{"formula": "hexagonal Ir1 Ni11", "sg": "P-62m, no. 189", "xc": "SevenNet-l3i5 (machine-learned potential)", "bulk modulus [GPa]": 237}
{"formula": "orthorhombic Ag2 F4 Zn1", "sg": "Aem2, no. 39", "xc": "GGA-PBEsol", "heat of formation [eV/atom]": -1.4}
{"formula": "cubic Ru7 Ta1", "sg": "Fm-3m, no. 225", "xc": "PET-MAD-S 1.6 (machine-learned potential)", "min. optical phonon freq. at Γ (imag. as negative) [cm^-1]": 73.70}
{"formula": "rhombohedral Hg1 Mg3 S4", "sg": "R3m, no. 160", "xc": "r²SCAN", "bulk modulus [GPa]": 60}
{"formula": "Ta3In2Te6", "sg": "R32", "xc": "PET-MAD-S 1.6 (machine-learned potential)", "heat of formation [eV/atom]": -0.4}
{"formula": "monoclinic Hg1 Mg4 Pb1 Se4 Te2", "sg": "Cm, no. 8", "case": "(010)-plane biaxial strain: -1.5%", "xc": "HSE", "computed minimum direct band gap [eV]": 2.112, "energy relative to the unstrained structure [meV/atom]": 1.734, "average in-plane normal stress (+ tensile, − compressive) [GPa]": -0.595}
{"formula": "monoclinic Bi1 Br1 Ca1 Se2", "sg": "C2/m, no. 12", "case": "same cell size and shape as CaBiS2Br", "xc": "r²SCAN", "average nearest-neighbor distance [Å]": 2.791, "average distance from the Se site to the atoms in its nearest-neighbour shell [Å]": 2.857}
{"formula": "hexagonal Mn3 Se4", "sg": "P6_3/m, no. 176", "case": "alternating spin-up and spin-down (0001) planes", "xc": "HSE", "net magnetic moment μ [Bohr magnetons per atom]": 0.0}